First-principles data

Task: estimate the HSE06 result for the (31-2) facet of S2Sb in No. 12 (outermost layer S, subsurface S, S and SbS, from the bulk band edges).
Answer: electron affinity 3.7 eV

Q: What does r2SCAN+U give for the (310) facet of GeO4V in No. 109 (outermost layer 2 O, subsurface 2 O, GeV and 2 O, from the bulk band edges)?
A: The ionization energy is 7.2 eV.